At the rev-vdW-DF2//r2SCAN+rVV10 level, a full inhibitor layer of butylphosphonic acid (bound by BuPO3H2 → PC4H10O3* + H*) on wurtzite CoO(0001) with 5.7 bridging OH per nm² (a model of cobalt's native oxide) (1.40 nm² cell, 2.8 molecules per nm²) (remark: r2SCAN+rVV10 missed its lab check on layers' densities and losses; some protons have moved; the layer with a gap isn't in its best packing; this method nearly closes the oxide's gap) shows a reaction energy of putting back the most weakly held molecule of -2.33 eV.
At the optB88-vdW//r2SCAN+rVV10 level, a full inhibitor layer of hexamethyldisilazane (bound by SiMe3(NHSiMe3) → Si2C6H18N* + ½ H2) on clean (110) surface of tungsten (A = 1.48 nm², θ = 2.0 molecules nm⁻²) (remark: r2SCAN+rVV10 missed its lab check on layers' densities and losses; a molecule has in effect broken; other bonds change too) shows a reaction energy of putting back the most weakly held molecule of -1.20 eV.
According to r2SCAN+rVV10, a full inhibitor layer of phenol (bound by phenol → C6H5O* + H*, opening a bond of the surface) on methylated amorphous SiO2 (a model of SiOCH), with 2.8 Si-CH3 and 1.4 OH per nm² (1.45 nm² cell, 3.4 molecules per nm²) (remark: this method missed its lab check on layers' densities and losses; one patch of a glass that a learned potential made; the layer with a gap isn't in its best packing; the slab may have a lower form; this layer may not form) has a reaction energy of putting back the most weakly held molecule of -1.88 eV.